| compound | space group | method | remark | energy of formation [eV/atom] | measured |
|---|---|---|---|---|---|
| TlO4Cl | F-43m | GGA-PBE | doubtful | -0.25 | TlO4Cl (orthorhombic, Pnma): formation enthalpy -138 kJ/mol (298 K) |